DFT (r2SCAN) run on VTi7N8 (#225), at 600 K finished: median MFP of heat-carrying phonons = 130 nm, median velocity of the phonons responsible for heat conduction = 5.4 km/s, median lifetime of heat-carrying phonons = 16 ps
DFT (r2SCAN) run on ZrMgN2 (#141), at 300 K finished: median MFP of heat-carrying phonons = 110 nm, median velocity of the phonons responsible for heat conduction = 4.9 km/s, median lifetime of heat-carrying phonons = 14 ps
DFT (r2SCAN) run on Ca5As4P4 (#12), at 600 K finished: median MFP of heat-carrying phonons = 7.5 nm, median velocity of the phonons responsible for heat conduction = 2.7 km/s, median lifetime of heat-carrying phonons = 3.0 ps
DFT (r2SCAN) run on CaMgIn4S8 (R3m), at 600 K finished: median MFP of heat-carrying phonons = 18 nm, median velocity of the phonons responsible for heat conduction = 2.3 km/s, median lifetime of heat-carrying phonons = 6.9 ps
r²SCAN+rVV10 run on BaSrCa2Se4 (P2/m), at 600 K finished: median MFP of heat-carrying phonons = 18 nm, median velocity of the phonons responsible for heat conduction = 2.2 km/s, median lifetime of heat-carrying phonons = 7.4 ps
DFT (r2SCAN) run on M'-TaDyO4, at 600 K finished: median MFP of heat-carrying phonons = 12 nm, median velocity of the phonons responsible for heat conduction = 2.7 km/s, median lifetime of heat-carrying phonons = 4.0 ps
r²SCAN+U run on NiMnTeO6 (P42nm), at 600 K finished: median MFP of heat-carrying phonons = 38 nm, median velocity of the phonons responsible for heat conduction = 4.0 km/s, median lifetime of heat-carrying phonons = 8.1 ps
r²SCAN+U run on BaCrP2O8 (#12), at 300 K finished: median MFP of heat-carrying phonons = 5.6 nm, median velocity of the phonons responsible for heat conduction = 2.8 km/s, median lifetime of heat-carrying phonons = 2.4 ps
r²SCAN+rVV10 run on AuK5O2Te (#123), at 300 K finished: median MFP of heat-carrying phonons = 14 nm, median velocity of the phonons responsible for heat conduction = 1.6 km/s, median lifetime of heat-carrying phonons = 8.3 ps
DFT (r2SCAN) run on MgLi2GeO4 (#31), at 600 K finished: median MFP of heat-carrying phonons = 20 nm, median velocity of the phonons responsible for heat conduction = 3.4 km/s, median lifetime of heat-carrying phonons = 5.8 ps
DFT (r2SCAN) run on CuHo2Ge4O12 (#2), at 300 K finished: median MFP of heat-carrying phonons = 28 nm, median velocity of the phonons responsible for heat conduction = 2.6 km/s, median lifetime of heat-carrying phonons = 10 ps
DFT (r2SCAN) run on PbFCl-type CaHCl (P4/nmm), at 600 K finished: median MFP of heat-carrying phonons = 3.1 nm, median velocity of the phonons responsible for heat conduction = 2.9 km/s, median lifetime of heat-carrying phonons = 1.1 ps
r²SCAN+U run on SnNiF6 (#148), at 300 K finished: median MFP of heat-carrying phonons = 23 nm, median velocity of the phonons responsible for heat conduction = 2.9 km/s, median lifetime of heat-carrying phonons = 7.8 ps
DFT (r2SCAN) run on MgZrTeO6 (P-31c), at 300 K finished: median MFP of heat-carrying phonons = 25 nm, median velocity of the phonons responsible for heat conduction = 3.2 km/s, median lifetime of heat-carrying phonons = 5.8 ps
DFT (r2SCAN) run on Sr3YIrO6 (R-3c), at 300 K finished: median MFP of heat-carrying phonons = 25 nm, median velocity of the phonons responsible for heat conduction = 2.9 km/s, median lifetime of heat-carrying phonons = 7.4 ps
r²SCAN+rVV10 run on ordered Mg0.2Cd0.8Se (#160), at 300 K finished: median MFP of heat-carrying phonons = 83 nm, median velocity of the phonons responsible for heat conduction = 1.8 km/s, median lifetime of heat-carrying phonons = 43 ps